r2SCAN+rVV10 run on CaAl₄O₇ (110)/Bi₂O₃ (010) junction finished: work of separation = 1.57 J/m², shortest distance across = 1.75 Å, interface dipole = 0.166 eV
r2SCAN+rVV10 run on Cu₂CdSnTe₄ (103)/CrN (100) junction finished: work of separation = 0.741 J/m², shortest distance across = 2.69 Å, interface dipole = 0.830 eV
r2SCAN+rVV10 with HSE06 band edges run on Ti₂InN (0001) on AgInSe₂ (103) (remark: this method failed a lab check: a barrier's change between two metals on one substrate) finished: electron barrier = -0.135 eV, hole barrier = 1.02 eV
r2SCAN+rVV10 run on Fm-3m NaF(100) on Pnma GeSe(100) finished: work of separation = 0.256 J/m², shortest distance across = 3.03 Å, interface dipole = -0.0889 eV